First-principles data

Within PET-OMat-S+D3(BJ) (machine-learned potential), In3GaSe4 in Pm (-2.4% uniaxial strain along [100]) is found to have a strain energy Es of 2.922 meV/atom and a uniaxial stress (tension positive) of -1.394 GPa. Zn3GeO4 in R3m, no. 160 (+0.5% biaxial strain in the (0001) plane) was studied in rev-vdW-DF2, where its strain energy Es equals 0.316 meV/atom and its mean in-plane stress σ∥ (positive = tensile) equals 0.990 GPa. MgBe3O4 in I-42m, no. 121 (-1.5% biaxial strain in the (100) plane) was studied in MACE-MPA-0 (machine-learned potential), where its strain energy Es equals 2.917 meV/atom and its mean in-plane stress σ∥ (positive = tensile) equals -3.865 GPa. Ti6CN5 in C2/m, no. 12 (+3% biaxial strain in the (001) plane, other dimensions held) was studied in GFN1-xTB (tight binding), where its strain energy Es equals 29.41 meV/atom and its mean in-plane stress σ∥ (positive = tensile) equals 14.21 GPa. Within DFT-r2SCAN, ZrHfSr2O6 in I4/m, no. 87 (-0.8% biaxial strain in the (001) plane) is found to have a strain energy Es of 1.701 meV/atom and a mean in-plane stress σ∥ (positive = tensile) of -2.500 GPa. Al5In2PAs6 in Cm, no. 8 (+1.8% shear strain between [100] and [010]) was studied in PET-OMAD-S+D3(BJ) (machine-learned potential), where its strain energy Es equals 0.582 meV/atom and its shear stress σs equals 0.449 GPa. Within PET-MAD-S 1.6 (machine-learned potential), forsterite (magnesium orthosilicate) in Pnma, no. 62 (+1.5% uniaxial strain along [100], other dimensions held) is found to have a strain energy Es of 1.411 meV/atom and a uniaxial stress (tension positive) of 2.871 GPa. Mo2S3Se in P21/m (+2.4% biaxial strain in the (001) plane) was studied in DFT (LDA), where its strain energy Es equals 17.29 meV/atom and its mean in-plane stress σ∥ (positive = tensile) equals 6.305 GPa. Within DFT-r2SCAN, RuSr2O2S2 in Imm2, no. 44 (+2% biaxial strain in the (001) plane, other dimensions held) is found to have a strain energy Es of 9.931 meV/atom and a mean in-plane stress σ∥ (positive = tensile) of 4.297 GPa. Within SevenNet-0 (machine-learned potential), GeSi9 in R3m (+1.5% biaxial strain in the (0001) plane) is found to have a strain energy Es of 4.922 meV/atom and a mean in-plane stress σ∥ (positive = tensile) of 2.483 GPa. Within DFT-PBEsol, LiGeTaO5 in C2/c, no. 15 (+2.4% uniaxial strain along [010], other dimensions held) is found to have a strain energy Es of 3.411 meV/atom and a uniaxial stress (tension positive) of 4.020 GPa. Within PET-MAD-S 1.6 (machine-learned potential), Te in Pm-3m (+2% biaxial strain in the (001) plane, other dimensions held) is found to have a strain energy Es of 8.801 meV/atom and a mean in-plane stress σ∥ (positive = tensile) of 2.031 GPa. Within DFT-PBEsol, B3 aluminum phosphide (-1% biaxial strain in the (110) plane) is found to have a strain energy Es of 2.298 meV/atom and a mean in-plane stress σ∥ (positive = tensile) of -1.757 GPa. Within PET-OMat-S (machine-learned potential), Ni2Pt2Co2FeMn in P4/mmm, no. 123 (-1.2% biaxial strain in the (001) plane) is found to have a strain energy Es of 2.579 meV/atom and a mean in-plane stress σ∥ (positive = tensile) of -2.936 GPa. Within PET-OMat-S+D3(BJ) (machine-learned potential), NbTaP2 in Pc, no. 7 (-1% biaxial strain in the (001) plane) is found to have a strain energy Es of 3.743 meV/atom and a mean in-plane stress σ∥ (positive = tensile) of -4.002 GPa. Within DFT (LDA), K2NaAlF6 in Fm-3m (-1.5% biaxial strain in the (111) plane) is found to have a strain energy Es of 2.181 meV/atom and a mean in-plane stress σ∥ (positive = tensile) of -1.942 GPa. spinel CdAl2O4 in Fd-3m (+0.8% uniaxial strain along [001]) was studied in DFT (LDA), where its strain energy Es equals 0.228 meV/atom and its uniaxial stress (tension positive) equals 0.896 GPa. Nd2CuO4 (neodymium cuprate) in I4/mmm, no. 139 (+0.75% biaxial strain in the (001) plane) was studied in CHGNet 0.3.0 (machine-learned potential), where its strain energy Es equals 1.322 meV/atom and its mean in-plane stress σ∥ (positive = tensile) equals 2.065 GPa. Ga6P5As in P-4m2 (+1% uniaxial strain along [100], other dimensions held) was studied in PET-MAD-S 1.6 (machine-learned potential), where its strain energy Es equals 0.918 meV/atom and its uniaxial stress (tension positive) equals 1.425 GPa. Within PET-MAD-S 1.6+D3(BJ) (machine-learned potential), WS2 in P63/mmc (+3% biaxial strain in the (0001) plane) is found to have a strain energy Es of 32.99 meV/atom and a mean in-plane stress σ∥ (positive = tensile) of 9.464 GPa. B31 nickel monosilicide (+2% biaxial strain in the (001) plane, other dimensions held) was studied in PET-OMAD-S (machine-learned potential), where its strain energy Es equals 12.02 meV/atom and its mean in-plane stress σ∥ (positive = tensile) equals 7.726 GPa. tetradymite-type Sb2SeTe2 (+1.2% uniaxial strain along [0001]) was studied in DFT (LDA), where its strain energy Es equals 0.485 meV/atom and its uniaxial stress (tension positive) equals 0.451 GPa. Cd2ZnS2Se in Imm2 (-2.4% uniaxial strain along [010]) was studied in DFT-PBEsol, where its strain energy Es equals 2.790 meV/atom and its uniaxial stress (tension positive) equals -1.470 GPa. TiHfGe2 in Pmma, no. 51 (+1% biaxial strain in the (001) plane) was studied in PET-OMAD-S (machine-learned potential), where its strain energy Es equals 2.354 meV/atom and its mean in-plane stress σ∥ (positive = tensile) equals 2.224 GPa. HfO2 (hafnium oxide) in Pbca, no. 61 (+1.6% biaxial strain in the (001) plane) was studied in SevenNet-0 (machine-learned potential), where its strain energy Es equals 7.228 meV/atom and its mean in-plane stress σ∥ (positive = tensile) equals 6.145 GPa. 21R-silicon carbide (+2% biaxial strain in the (0001) plane, other dimensions held) was studied in PET-MAD-S 1.6 (machine-learned potential), where its strain energy Es equals 14.00 meV/atom and its mean in-plane stress σ∥ (positive = tensile) equals 10.39 GPa. Within DFT-PBE, beta-Ge3N4 in P63/m (+2.4% biaxial strain in the (0001) plane) is found to have a strain energy Es of 16.94 meV/atom and a mean in-plane stress σ∥ (positive = tensile) of 8.494 GPa. Within GFN1-xTB (tight binding), Ti3CN2 in Immm (+2.4% biaxial strain in the (010) plane) is found to have a strain energy Es of 13.62 meV/atom and a mean in-plane stress σ∥ (positive = tensile) of 8.922 GPa. Zn2SnO4 (zinc orthostannate) in Pbam, no. 55 (-0.5% biaxial strain in the (001) plane) was studied in PET-OMAD-S (machine-learned potential), where its strain energy Es equals 0.459 meV/atom and its mean in-plane stress σ∥ (positive = tensile) equals -1.265 GPa. Within DFT-PBEsol, M'-yttrium tantalate in P2/c, no. 13 (-0.75% biaxial strain in the (001) plane) is found to have a strain energy Es of 1.387 meV/atom and a mean in-plane stress σ∥ (positive = tensile) of -2.141 GPa. ZrHfCl8 in P2, no. 3 (+1.5% biaxial strain in the (001) plane) was studied in r²SCAN+D3(BJ), where its strain energy Es equals 0.863 meV/atom and its mean in-plane stress σ∥ (positive = tensile) equals 0.519 GPa. Within MACE-MPA-0 (machine-learned potential), AlGaRb6O6 in Cm, no. 8 (-3.6% biaxial strain in the (001) plane) is found to have a strain energy Es of 7.016 meV/atom and a mean in-plane stress σ∥ (positive = tensile) of -1.469 GPa.